MgHfFe4 (space group F-43m) / SCAN / total magnetic moment per atom 1.4 μB/atom
MnCrCaP<sub>2</sub> (space group I-4m2), (100)-plane biaxial strain: +1.5% / hybrid DFT (HSE06) / total magnetic moment per atom 1.3 μB/atom
Cr<sub>3</sub>Sr<sub>2</sub>As<sub>2</sub>O<sub>2</sub> (space group I-4m2) / DFT (r2SCAN) / total magnetic moment per atom 0.4 μB/atom
Cu3Au-type Ni<sub>3</sub>Pt, (110) in-plane biaxial strain of +2%, no out-of-plane cell relaxation / WC / total magnetic moment per atom 0.6 μB/atom [observed: unstrained Ni3Pt (Cu3Au type (L1_2), ordered, Pm-3m): saturation moment per atom 0.38 μB (annealed, ordered; extrapolated to 0 K)]